DFT results

Zr4NbN5 [C2/m], O substituting for N (next to 6 Zr), 6.67% O by DFT (r2SCAN) → cell parameter a 10.71 Å, lattice constant b 3.221 Å, lattice parameter c 7.896 Å, average of the 6 shortest interatomic distances from the doping site 2.381 Å, volume change per atom 0.222 %
Ta2VC3 [I4/mmm, tetragonal] by DFT (PBE) → cell parameter a 3.108 Å, lattice parameter c 13.23 Å, crystallographic density Dx 11.66 g/cc, average nearest-neighbor distance ⟨dNN⟩ 2.152 Å, separation of the closest pair of atoms 2.123 Å
TaNbCN [Pmm2, orthorhombic] by DFT (PBE) → cell parameter a 2.872 Å, lattice constant b 3.011 Å, lattice parameter c 5.193 Å
Sc2FeO3S [P-6m2, hexagonal], Sb_S, 1 in every 4 substituted by DFT (PBEsol) → cell parameter a 3.327 Å, lattice parameter c 10.61 Å, average of the 6 shortest interatomic distances from the doping site 2.817 Å, volume change per atom 1.709 %
21R-carborundum [R3m, rhombohedral], B_C (site 5 of 7), with 4.76% boron by DFT (PBE) → cell parameter a 3.102 Å, lattice parameter c 53.46 Å, average of the 4 shortest interatomic distances from the doping site 1.952 Å, volume change per atom 1.078 %
Ga8Se5S3 [P1, triclinic], Br_S (site 2 of 3), 1 in every 6 substituted by PBE+D3(BJ) → cell parameter a 3.747 Å, lattice constant b 6.468 Å, lattice parameter c 16.25 Å, average of the 3 shortest interatomic distances from the doping site 2.709 Å, volume change per atom 1.523 %
In2AlP3 [Imm2, orthorhombic] by DFT (PBEsol) → cell parameter a 4.054 Å, lattice constant b 12.15 Å, lattice parameter c 5.730 Å, crystallographic density Dx 4.112 g/cc, average nearest-neighbor distance ⟨dNN⟩ 2.422 Å, separation of the closest pair of atoms 2.359 Å
ScBi2FeO6 [R3] by DFT (PBEsol) (remark: not the ground state) → cell parameter a 5.641 Å, lattice parameter c 14.07 Å, crystallographic density Dx 7.899 g/cc, average nearest-neighbor distance ⟨dNN⟩ 2.055 Å, mean interatomic distance between bismuth and its 6 nearest neighbouring atoms 2.385 Å